Calculated properties

Formula & System & Theory & Remark & Result \\
\hline
wurtzite-phase GaN in which 4.17% vacancies on the cation sublattice are compensated by 4.17% vacancies on the nitrogen sublattice & Ga$_{46}$N$_{46}$ supercell, zero stress & DFT (r2SCAN) & - & static dielectric constant perpendicular to c at fixed strain 9.68; c-axis static dielectric constant, strain-clamped 11.85 \\
beta-silicon nitride & Hf–Si complex (Hf$_{Si}$–Si$_{N}$), charge +4, Cs symmetry, local vibrational mode: the highest of 4 found about its light atoms, mainly a stretch of N-Si & DFT (r2SCAN) & further local modes may be missing; may lie within the host's longitudinal optical band & mode kinetic energy fraction on N at 1.66 Å from the defect's Si 0.66; fractional contribution of the defect's silicon atom to the kinetic energy of the mode 0.12 \\